Simulation summary

crystal	functional	remark	thermochemical threshold energy at 0 K [eV]
gas-phase dissociative electron attachment e⁻ + LaCl2(NHMe) → LaCl2 + NHMe⁻	r2SCAN-D4//ωB97X-D3(BJ)	not checked against measurements	3.44